WC run on CuHfNiPt (Pmmm) finished: density of states within about 0.2 eV of the Fermi level = 0.787 states/eV per atom, mean Fermi velocity = 2.954 10⁵ m/s
N12 run on Ba2BrN2 (C2/c) finished: density of states within about 0.2 eV of the Fermi level = 0.486 states/eV per atom
hybrid DFT (HSE06) run on CuMgSe2 (Cm) finished: density of states within about 0.2 eV of the Fermi level = 0.369 states/eV per atom
DFT-PBEsol run on Ru2Ni3Ag (P4/mmm) finished: density of states within about 0.2 eV of the Fermi level = 1.351 states/eV per atom
DFT-PBEsol run on Mo2S5SeV (P3m1), on the lattice of WMo2S5Se finished: density of states within about 0.2 eV of the Fermi level = 0.220 states/eV per atom, spin polarisation near the Fermi level = -39.88 %, largest spin moment on one atom = 0.873 μB
MS1 run on TiZr (Pmma) finished: density of states within about 0.2 eV of the Fermi level = 1.025 states/eV per atom
TASK run on AgAuCuSbTe4 (P222) finished: density of states within about 0.2 eV of the Fermi level = 0.606 states/eV per atom
hybrid DFT (HSE06) run on L12 Pd3Ti (Pm-3m), +0.75% biaxial strain in the (111) plane (remark: doubtful: the average over energy may be far from the value at the Fermi level itself, and can even change the other way) finished: density of states within about 0.2 eV of the Fermi level = 0.310 states/eV per atom
rVV10 run on 2H-vanadium ditelluride finished: density of states within about 0.2 eV of the Fermi level = 0.331 states/eV per atom, spin polarisation near the Fermi level = -41.65 %, largest spin moment on one atom = 1.010 μB
DFT (r2SCAN) run on GePdV (P-62m) (remark: not the ground state) finished: density of states within about 0.2 eV of the Fermi level = 0.702 states/eV per atom, spin polarisation near the Fermi level = 29.26 %, largest spin moment on one atom = 1.945 μB
revTPSS run on MoPd (Pmma) finished: density of states within about 0.2 eV of the Fermi level = 0.821 states/eV per atom, mean Fermi velocity = 3.728 10⁵ m/s
hybrid DFT (HSE06) run on Ru5Si4Ta (P4/mmm), +1.5% biaxial strain in the (110) plane, other dimensions held finished: density of states within about 0.2 eV of the Fermi level = 0.300 states/eV per atom, mean in-plane stress, positive in tension = 8.278 GPa